When C interstitial near the interface of SiO$_2$ on the (0001) and (000-1) faces of 4H-SiC, model 3 (0.6 Å deep in amorphous SiO$_2$ (interface 2, C-face 4H-SiC(000$\bar{1}$)/SiO$_2$), Q = +2: 1 C, 1 O, Q = -2: 1 C, 1 H, 1 O, 1 Si) is calculated with HISS (remark: one site in one model; a metastable level in HSE06; includes a wider rearrangement of the stack; the defect moves or rebonds away from this site; a charge may be bound only by the small cell; the same calculation in HSE06 missed its lab check), the defect level (-1/-2) above E$_V$ of 4H-SiC is 3.14 eV.